Simulation summary

| compound | symmetry | theory | result |
|---|---|---|---|
| Zr4SiTe5 | C2/m | r²SCAN+rVV10 | Zr–Si nearest-neighbor distance 2.65 Å; Zr–Te nearest-neighbor distance 2.87 Å |
| Cs3K2TlF6 | C2/m | r²SCAN | Tl 6p PDOS per atom integrated over occupied states 0.5; occupied Tl 6p band center relative to the valence band maximum -2.56 eV; F 2p PDOS per atom integrated over occupied states 5.8; occupied F 2p band center relative to the valence band maximum -1.72 eV |